DFT results

crystal	system	functional	remark	mean F-Au ICOHP (added F bonded to 2 Au) [eV]	mean F-Au bond order ICOBI (added F bonded to 2 Au)
clean Au(100) surface after uptake of 3.0 F atoms/nm²	1.34 nm² supercell	r2SCAN+rVV10	from a provisional projection	-1.31	0.17